Relaxed structures from a DFT study of Co on Al's site at the threading screw (c-type) dislocation in AlN (P63mc)

They can include metastable forms and reference structures, such as a clean host or a free molecule. Learned potentials proposed many of the starting structures, and made any amorphous part.

The defect in the dipole's cell (Al335CoN336, charge +1, net moment 3 μB), relaxed in r2SCAN:
672
Lattice="17.0646 -18.8737 2.4891 20.2065 18.8737 -2.4891 0 0 9.9566" pbc="T T T"
N 26.645 11.685 -1.415
N 17.371 11.682 -1.321
N 15.815 14.362 -1.299
N 20.458 11.694 -1.199
N 23.552 11.697 -1.232
N 18.902 14.409 -1.088
Al 14.23 9.885 -1.017
N 22.004 14.405 -1.043
Al 26.671 9.885 -0.871
Al 15.801 7.219 -0.821
Al 17.351 9.883 -0.761
Al 15.788 12.55 -0.821
N 20.442 17.109 -0.789
Al 25.108 7.203 -0.745
Al 23.56 9.893 -0.688
Al 25.12 12.582 -0.672
Al 17.346 4.501 -0.555
Al 18.899 7.189 -0.645
Al 22.005 7.193 -0.619
Al 20.454 9.887 -0.649
Al 18.9 12.583 -0.615
Al 22.009 12.586 -0.569
Al 20.449 4.497 -0.466
Al 23.558 4.502 -0.52
Al 17.334 15.274 -0.501
Al 20.454 15.277 -0.382
Al 18.9 1.808 -0.231
Al 22.003 1.809 -0.223
N 4.91 4.51 -0.105
Al 23.505 -0.878 0.116
Al 1.793 0.887 0.094
Al 4.894 0.887 0.093
Al 35.938 0.881 0.143
N 7.978 4.619 0.099
Al 14.12 -0.924 0.2
N 30.985 1.716 0.153
N 9.333 2.077 0.174
N 32.8 4.48 0.22
Al 26.513 -0.874 0.288
Al 7.938 0.931 0.252
Al 32.737 0.883 0.279
N 9.598 7.212 0.405
Al 15.77 -3.582 0.496
Al 25.078 -3.588 0.532
Co 29.554 -1.368 0.505
Al 6.452 3.599 0.483
N 11.068 -4.501 0.603
N 11.158 4.505 0.59
N 11.157 9.9 0.551
N 29.767 -4.508 0.7
Al 11.062 1.501 0.674
N 29.683 4.509 0.675
Al 12.668 -3.529 0.826
Al 7.978 6.352 0.81
N 12.709 7.205 0.763
Al 26.61 -6.328 0.901
Al 31.274 3.549 0.918
Al 9.446 3.774 0.884
N 28.183 7.198 0.883
N 14.259 9.898 0.885
Al 28.1 -3.704 0.973
N 12.874 1.96 1.04
N 26.632 9.881 1.029
N 7.979 -4.484 1.058
N 31.397 -1.844 1.14
N 26.597 4.52 1.124
N 14.282 4.552 1.099
N 15.817 7.208 1.08
N 17.364 9.893 1.137
N 15.813 12.587 1.075
Al 11.133 -6.284 1.182
N 9.562 -1.734 1.224
Al 11.117 6.304 1.17
N 25.074 7.2 1.151
N 23.539 9.901 1.213
N 25.092 12.599 1.23
Al 9.574 -8.988 1.323
Al 29.735 -6.304 1.282
N 4.901 -4.473 1.35
N 28.104 1.849 1.3
N 17.347 4.471 1.345
Al 29.775 6.296 1.284
N 18.902 7.179 1.255
N 21.993 7.185 1.282
Al 12.672 8.995 1.323
N 20.451 9.894 1.251
N 18.908 12.605 1.284
N 21.998 12.604 1.331
N 20.443 4.471 1.436
N 23.538 4.477 1.382
N 17.36 15.313 1.396
Al 9.567 -3.615 1.513
N 6.428 -1.772 1.531
Al 28.222 8.99 1.47
Al 14.225 11.68 1.483
N 20.454 15.305 1.516
Al 8.019 -6.297 1.554
Al 31.283 -3.626 1.61
N 34.374 -1.743 1.644
N 15.771 1.746 1.58
N 25.075 1.77 1.57
Al 12.704 3.68 1.56
Al 28.181 3.702 1.613
Al 14.236 6.341 1.578
Al 26.649 6.325 1.645
Al 15.789 9 1.626
N 3.346 -1.767 1.673
N 18.884 1.766 1.671
N 21.991 1.767 1.68
Al 25.102 8.994 1.722
Al 26.654 11.657 1.669
Al 29.625 0.96 1.771
Al 17.335 6.292 1.815
Al 18.897 8.982 1.803
Al 22.002 8.989 1.837
Al 17.351 11.673 1.755
Al 23.556 11.687 1.846
Al 15.805 14.343 1.75
Al 6.47 -3.606 1.919
Al 15.772 3.603 1.916
Al 20.445 6.289 1.914
Al 23.55 6.297 1.863
Al 20.452 11.683 1.877
N 17.306 -0.932 1.992
N 20.43 -0.926 1.983
N 23.537 -0.929 2.021
N 1.79 0.927 1.995
N 4.896 0.933 1.998
N 35.939 0.933 2.037
Al 25.1 3.612 1.963
Al 18.9 14.376 1.988
Al 22.007 14.379 2.034
Al 3.359 -3.598 2.08
N 14.098 -0.978 2.12
N 29.352 -0.825 2.114
N 7.943 0.944 2.116
Al 18.884 3.598 2.076
Al 21.993 3.599 2.09
Al 7.883 -0.883 2.225
N 26.588 -0.934 2.158
Al 10.671 -0.714 2.206
Al 14.138 0.944 2.188
N 32.751 0.986 2.189
N 18.858 -14.377 2.337
N 18.876 -3.613 2.261
N 21.993 -3.611 2.281
Al 4.893 -0.908 2.339
Al 32.783 -0.913 2.285
Al 17.318 0.908 2.337
Al 26.571 0.904 2.26
Al 20.457 17.069 2.286
N 15.726 -14.384 2.433
N 20.432 -6.295 2.443
N 15.755 -3.62 2.391
N 25.108 -3.612 2.437
Al 1.798 -0.907 2.381
Al 35.954 -0.906 2.381
Al 20.432 0.908 2.37
Al 23.534 0.913 2.363
N 10.973 1.003 2.437
N 6.47 3.625 2.389
N 17.307 -11.693 2.519
N 20.423 -11.678 2.488
N 18.872 -8.991 2.523
N 17.319 -6.302 2.494
N 23.551 -6.295 2.543
N 23.523 -11.64 2.609
N 15.762 -9.008 2.636
N 21.982 -8.974 2.557
N 14.188 -11.69 2.697
N 25.105 -8.982 2.741
N 14.209 -6.341 2.693
N 12.639 -3.682 2.731
Al 15.743 -1.77 2.729
Al 18.871 -1.783 2.666
Al 21.98 -1.782 2.684
Al 3.35 1.785 2.678
N 9.551 3.7 2.743
N 8.024 6.331 2.71
N 26.662 -6.297 2.801
Al 25.072 -1.779 2.808
Al 6.433 1.789 2.777
Al 34.404 1.777 2.799
N 31.29 3.698 2.802
Al 17.309 -15.295 2.882
Al 20.417 -15.293 2.859
N 12.641 -8.994 2.89
Al 20.431 -4.478 2.916
N 28.205 -3.613 2.854
Al 18.873 -12.597 3.037
N 11.073 -11.682 3.002
Al 17.329 -4.481 2.969
Al 23.535 -4.479 3.005
Al 9.491 1.854 3.048
Al 4.906 4.489 2.97
Al 14.195 -15.302 3.056
Al 15.768 -12.6 3.141
Al 21.969 -12.583 3.083
Al 17.331 -9.901 3.148
Al 20.427 -9.886 3.111
Al 18.882 -7.185 3.074
Al 21.978 -7.174 3.102
N 11.086 -6.302 3.083
Al 28.183 -1.775 3.13
N 11.158 6.281 3.071
Al 23.517 -9.864 3.227
N 9.535 -8.989 3.221
Al 15.79 -7.208 3.196
N 29.784 -6.266 3.184
Al 14.244 -4.539 3.178
Al 7.975 4.526 3.229
N 29.74 6.309 3.185
N 12.71 8.974 3.224
Al 14.227 -9.896 3.329
Al 25.078 -7.185 3.284
Al 26.616 -4.491 3.292
Al 12.728 -1.958 3.317
Al 32.893 4.541 3.272
Al 12.662 -12.594 3.387
N 9.425 -3.722 3.383
Al 31.421 1.965 3.362
N 28.193 8.993 3.37
N 14.271 11.669 3.382
Al 26.634 -9.874 3.48
Al 12.68 -7.201 3.48
N 7.958 -6.327 3.455
N 31.338 -3.527 3.524
N 12.671 3.525 3.458
N 28.107 3.739 3.471
N 14.251 6.273 3.473
N 26.613 6.33 3.545
Al 9.565 7.195 3.476
N 15.812 8.974 3.525
Al 11.123 -9.893 3.627
Al 28.188 -7.182 3.595
N 29.689 1.28 3.628
N 25.083 8.997 3.622
Al 11.123 9.887 3.63
N 26.636 11.674 3.569
N 15.861 14.342 3.637
Al 11.102 -4.511 3.668
Al 11.074 4.497 3.688
N 17.352 6.266 3.714
N 18.912 8.969 3.703
N 22.001 8.983 3.739
N 17.381 11.665 3.65
N 23.551 11.701 3.747
Al 9.569 -7.205 3.84
Al 29.728 -4.49 3.777
N 6.429 -3.574 3.828
N 10.965 -1.372 3.801
N 15.789 3.561 3.807
Al 29.776 4.531 3.769
N 20.449 6.27 3.814
N 23.539 6.277 3.764
N 20.462 11.689 3.778
N 25.085 3.577 3.868
Al 12.663 7.188 3.853
N 18.919 14.393 3.889
N 22.012 14.405 3.935
N 3.34 -3.57 3.98
N 18.891 3.57 3.974
N 21.99 3.571 3.989
Al 28.218 7.209 3.955
Al 14.228 9.873 3.966
N 7.904 -0.865 4.072
N 14.13 0.865 4.103
N 26.583 0.87 4.111
Al 26.663 9.881 4.112
Al 15.809 12.535 4.15
Al 7.969 -4.591 4.175
Al 9.288 -2.052 4.207
N 4.88 -0.874 4.239
N 32.839 -0.847 4.193
N 17.316 0.875 4.23
Al 28.028 2.008 4.157
Al 14.2 4.485 4.152
Al 26.621 4.586 4.244
Al 15.778 7.185 4.158
Al 25.092 7.22 4.237
Al 17.348 9.867 4.216
N 20.467 17.106 4.187
N 1.796 -0.876 4.28
N 35.969 -0.869 4.276
N 20.438 0.879 4.268
N 23.542 0.881 4.262
Al 12.464 1.765 4.26
Al 18.89 7.181 4.332
Al 20.451 9.883 4.329
Al 23.554 9.898 4.292
Al 25.12 12.585 4.307
Al 4.903 -4.5 4.428
Al 17.317 4.489 4.421
Al 21.997 7.192 4.36
Al 18.906 12.572 4.364
Al 22.01 12.586 4.41
Al 31.426 -1.946 4.506
Al 20.438 4.494 4.513
Al 23.546 4.502 4.459
Al 17.361 15.254 4.48
N 15.812 -1.825 4.625
N 18.904 -1.811 4.565
N 22.026 -1.807 4.584
N 3.378 1.812 4.579
Al 15.712 1.8 4.6
Al 20.464 15.274 4.595
Al 6.433 -1.806 4.667
N 25.187 -1.802 4.711
Al 34.417 -1.806 4.69
N 6.516 1.812 4.678
Al 18.869 1.804 4.74
Al 25.099 1.813 4.69
N 34.46 1.827 4.693
N 17.306 -15.26 4.781
N 20.422 -15.26 4.759
N 20.453 -4.495 4.817
Al 3.35 -1.806 4.758
Al 21.989 1.807 4.76
N 14.188 -15.253 4.95
N 18.875 -12.577 4.937
N 17.338 -4.507 4.868
N 23.583 -4.492 4.909
N 9.697 1.859 4.905
N 4.936 4.501 4.873
N 15.759 -12.576 5.04
N 21.986 -12.566 4.984
N 17.33 -9.897 5.048
N 20.438 -9.881 5.012
N 18.889 -7.194 4.974
N 22.003 -7.181 5.004
N 23.547 -9.868 5.127
N 15.791 -7.229 5.095
N 14.271 -4.615 5.074
N 28.486 -1.754 5.063
Al 17.354 -0.884 5.064
Al 20.454 -0.884 5.059
Al 23.576 -0.877 5.095
Al 1.824 0.888 5.074
Al 4.935 0.884 5.082
Al 36.008 0.888 5.12
N 8.056 4.518 5.12
Al 17.31 -17.089 5.185
N 14.21 -9.88 5.228
N 25.121 -7.189 5.182
N 26.712 -4.493 5.182
N 12.916 -2.074 5.15
Al 14.311 -0.928 5.226
Al 26.766 -0.882 5.22
Al 8.128 0.925 5.182
N 31.578 2.077 5.173
N 32.898 4.601 5.174
N 12.652 -12.54 5.279
Al 18.895 -3.579 5.34
Al 32.974 0.945 5.326
Al 18.872 -14.393 5.414
N 26.67 -9.883 5.378
N 12.651 -7.205 5.382
Al 22.002 -3.577 5.358
N 9.611 7.196 5.374
Al 15.772 -14.392 5.511
N 11.093 -9.884 5.527
N 28.239 -7.197 5.492
Al 20.438 -6.275 5.521
Al 15.797 -3.596 5.457
Al 25.114 -3.575 5.526
Al 6.477 3.582 5.478
N 11.158 9.882 5.529
Al 17.332 -11.696 5.597
Al 20.426 -11.685 5.566
Al 18.884 -8.985 5.6
Al 21.979 -8.973 5.638
Al 17.343 -6.287 5.568
Al 23.543 -6.275 5.623
N 11.09 -4.501 5.568
Al 29.899 1.388 5.563
N 11.18 4.501 5.581
Al 23.514 -11.666 5.695
Al 15.797 -9.003 5.715
N 9.539 -7.198 5.741
N 29.838 -4.513 5.668
Al 11.187 -1.498 5.652
N 29.762 4.516 5.669
N 12.706 7.19 5.75
Al 14.236 -11.674 5.773
Al 25.084 -8.981 5.818
Al 14.271 -6.348 5.786
Al 9.579 3.529 5.806
Al 8.018 6.295 5.781
Al 26.646 -6.287 5.872
Al 12.803 -3.77 5.86
Al 28.233 -3.557 5.876
N 28.192 7.209 5.856
N 14.262 9.88 5.864
Al 12.681 -8.992 5.968
N 9.375 -1.957 6.019
N 28.115 1.933 5.995
Al 31.439 3.731 5.971
N 14.27 4.484 6.035
N 26.645 9.902 6.011
N 15.848 12.535 6.048
Al 11.129 -11.671 6.087
Al 11.132 -6.299 6.147
N 7.967 -4.548 6.079
N 26.627 4.542 6.142
N 15.812 7.185 6.053
N 25.084 7.209 6.136
N 17.372 9.87 6.115
N 12.686 1.736 6.2
Al 11.114 6.282 6.16
N 18.906 7.174 6.233
N 20.456 9.891 6.23
N 23.545 9.905 6.192
N 25.104 12.61 6.206
Al 9.576 -8.987 6.299
Al 29.741 -6.302 6.271
N 4.901 -4.467 6.328
N 31.443 -1.882 6.329
N 17.349 4.473 6.323
Al 29.784 6.311 6.255
N 21.999 7.183 6.261
Al 12.674 8.982 6.303
N 18.918 12.594 6.265
N 22.007 12.605 6.31
N 20.452 4.47 6.414
N 23.552 4.472 6.359
Al 28.23 9.001 6.448
N 17.376 15.29 6.385
Al 9.545 -3.676 6.54
N 15.821 1.773 6.504
Al 12.682 3.616 6.49
Al 14.231 6.296 6.532
Al 14.236 11.663 6.453
N 20.466 15.304 6.495
Al 8.013 -6.337 6.557
Al 31.346 -3.73 6.638
N 34.454 -1.779 6.587
N 6.478 -1.743 6.564
N 18.903 1.769 6.641
N 25.148 1.75 6.59
Al 28.215 3.652 6.55
Al 26.664 6.338 6.634
Al 15.789 8.982 6.6
Al 26.678 11.69 6.646
N 3.366 -1.763 6.659
N 22.014 1.768 6.661
Al 25.112 9.005 6.702
Al 17.367 11.646 6.736
Al 17.338 6.291 6.793
Al 23.559 6.296 6.839
Al 18.904 8.974 6.782
Al 22.009 8.989 6.816
Al 23.568 11.693 6.824
Al 15.849 14.273 6.759
Al 6.477 -3.6 6.898
Al 29.98 -0.979 6.888
Al 15.78 3.607 6.893
Al 25.123 3.608 6.937
Al 20.451 6.288 6.892
Al 20.462 11.68 6.856
N 17.352 -0.931 6.969
N 20.456 -0.924 6.959
N 23.573 -0.928 6.989
N 1.818 0.927 6.975
N 4.941 0.935 6.978
N 35.985 0.929 7.023
Al 18.892 3.599 7.05
Al 18.916 14.369 6.967
Al 22.02 14.381 7.012
N 17.332 -17.059 7.085
Al 3.366 -3.595 7.063
N 26.76 -0.974 7.125
N 14.306 -0.942 7.091
N 8.15 0.98 7.102
Al 22.005 3.599 7.069
N 18.891 -3.612 7.241
Al 8.112 -0.942 7.17
Al 11.575 0.719 7.182
N 30.032 0.737 7.239
Al 14.365 0.885 7.2
N 32.943 0.92 7.181
Al 26.781 0.957 7.185
N 18.879 -14.374 7.315
N 22.006 -3.611 7.258
Al 4.932 -0.905 7.322
Al 32.958 -0.913 7.281
Al 17.357 0.91 7.31
Al 20.453 0.91 7.345
Al 23.573 0.913 7.332
Al 20.467 17.068 7.267
N 15.766 -14.365 7.41
N 20.44 -6.297 7.421
N 15.779 -3.622 7.363
N 25.123 -3.616 7.421
N 11.276 -0.998 7.413
Al 1.818 -0.906 7.362
Al 35.991 -0.91 7.364
N 6.491 3.621 7.373
N 17.322 -11.684 7.497
N 20.436 -11.682 7.468
N 18.88 -8.991 7.501
N 21.991 -8.984 7.537
N 17.329 -6.303 7.47
N 23.555 -6.298 7.522
N 23.546 -11.674 7.592
N 15.774 -8.994 7.616
Al 18.897 -1.782 7.647
N 14.218 -11.65 7.674
N 25.105 -9 7.716
N 14.226 -6.326 7.687
N 12.698 -3.697 7.719
Al 21.999 -1.781 7.657
Al 25.103 -1.765 7.744
Al 3.376 1.785 7.654
Al 6.504 1.771 7.713
N 9.608 3.683 7.711
N 8.036 6.34 7.673
Al 20.436 -15.293 7.837
N 26.658 -6.34 7.764
N 28.214 -3.714 7.761
Al 15.816 -1.786 7.75
Al 34.446 1.778 7.814
Al 17.333 -15.291 7.861
N 12.648 -8.981 7.868
Al 17.343 -4.486 7.944
Al 20.441 -4.479 7.894
N 31.305 3.57 7.854
Al 14.238 -15.274 8.018
Al 18.883 -12.595 8.016
N 11.092 -11.659 7.989
N 11.091 -6.276 8.049
Al 23.54 -4.479 7.987
Al 12.758 -1.851 8.023
Al 4.917 4.481 7.952
Al 15.783 -12.586 8.117
Al 21.981 -12.594 8.065
Al 17.338 -9.895 8.128
Al 20.432 -9.889 8.09
Al 18.888 -7.186 8.052
Al 21.983 -7.181 8.081
Al 31.286 1.694 8.087
N 11.162 6.302 8.062
Al 23.525 -9.887 8.204
N 9.54 -8.968 8.2
Al 15.801 -7.201 8.184
N 29.781 -6.303 8.171
Al 14.273 -4.522 8.205
Al 26.614 -4.549 8.239
Al 8.003 4.539 8.159
N 29.736 6.264 8.155
N 12.712 8.987 8.202
Al 14.239 -9.874 8.311
Al 25.074 -7.206 8.258
Al 28.026 -1.978 8.274
Al 9.52 1.96 8.298
Al 32.89 4.473 8.287
N 28.197 8.98 8.348
Al 12.704 -12.536 8.376
N 9.577 -3.521 8.438
N 12.823 3.724 8.36
N 14.29 6.329 8.433
N 14.265 11.678 8.353
Al 26.634 -9.892 8.456
Al 12.684 -7.188 8.454
N 7.998 -6.269 8.452
N 31.434 -3.756 8.497
N 28.177 3.524 8.471
N 26.642 6.288 8.53
Al 9.566 7.198 8.459
N 15.821 8.996 8.5
Al 11.127 -9.875 8.609
Al 28.184 -7.204 8.576
N 29.822 -1.496 8.637
Al 11.145 4.512 8.647
N 25.094 8.988 8.599
Al 11.121 9.883 8.608
Al 11.175 -4.494 8.666
Al 29.788 4.478 8.739
N 17.363 6.278 8.696
N 23.548 6.274 8.739
N 18.914 8.977 8.683
N 22.004 8.984 8.716
Al 9.586 -7.184 8.831
Al 29.743 -4.522 8.76
N 6.459 -3.558 8.789
N 11.282 1.375 8.779
N 15.82 3.576 8.803
N 25.091 3.569 8.833
N 20.457 6.273 8.792
Al 12.679 7.204 8.819
N 18.909 3.572 8.95
Al 28.23 7.193 8.941
N 3.358 -3.568 8.961
N 14.344 0.867 9.047
N 22.001 3.573 8.968
Al 8.049 -4.482 9.133
N 8.119 -0.862 9.085
N 32.917 -0.895 9.139
N 26.686 0.861 9.114
Al 31.497 -2.044 9.243
Al 9.785 -1.762 9.242
N 4.932 -0.873 9.215
N 17.368 0.876 9.21
N 20.454 0.879 9.245
N 23.554 0.875 9.227
Al 12.96 2.054 9.184
Al 26.656 4.521 9.194
Al 14.28 4.592 9.151
N 1.81 -0.878 9.261
N 35.976 -0.879 9.264
Al 4.933 -4.488 9.404
Al 28.162 1.9 9.41
N 18.868 -1.81 9.548
Al 6.537 -1.798 9.583
N 21.978 -1.812 9.557
N 25.052 -1.815 9.639
N 3.343 1.812 9.553
N 6.436 1.828 9.608
Al 15.816 1.807 9.64
Al 25.116 1.817 9.624
N 20.435 -15.259 9.737
Al 3.381 -1.802 9.728
N 15.731 -1.811 9.652
Al 34.428 -1.816 9.697
N 34.321 1.797 9.718
N 17.318 -15.261 9.762
N 17.31 -4.501 9.847
N 20.433 -4.498 9.795
N 14.202 -15.265 9.922
N 18.875 -12.576 9.916
N 23.55 -4.503 9.887
N 12.55 -1.858 9.881
N 15.758 -12.577 10.018
N 21.989 -12.573 9.965
N 17.32 -9.89 10.028
N 20.433 -9.882 9.991
N 18.875 -7.191 9.954
N 21.99 -7.186 9.981
Al 20.422 -0.884 10.039
N 23.54 -9.876 10.102
N 15.763 -7.204 10.081
N 26.632 -4.585 10.142
N 14.19 -4.518 10.096
N 27.868 -2.054 10.088
Al 17.312 -0.882 10.054
Al 17.332 -17.089 10.168
N 14.2 -9.889 10.211
N 25.096 -7.217 10.158
N 12.644 -12.588 10.277
Al 18.875 -3.579 10.318
Al 21.979 -3.58 10.337
Al 18.879 -14.393 10.392
N 26.666 -9.885 10.358
N 12.636 -7.201 10.352
Al 15.773 -14.393 10.486
Al 20.426 -11.687 10.544
N 11.089 -9.897 10.508
N 28.222 -7.205 10.478
Al 20.428 -6.277 10.499
Al 17.328 -11.693 10.575
Al 18.878 -8.984 10.579
Al 21.974 -8.976 10.613
Al 17.329 -6.281 10.552
Al 23.529 -6.283 10.598
Al 23.518 -11.67 10.665
Al 15.782 -8.993 10.695
N 9.542 -7.194 10.728
Al 14.227 -11.69 10.757
Al 25.073 -8.995 10.797
Al 14.228 -6.297 10.759
Al 12.675 -8.989 10.947
Al 11.121 -11.692 11.062
N 17.282 -17.066 12.07
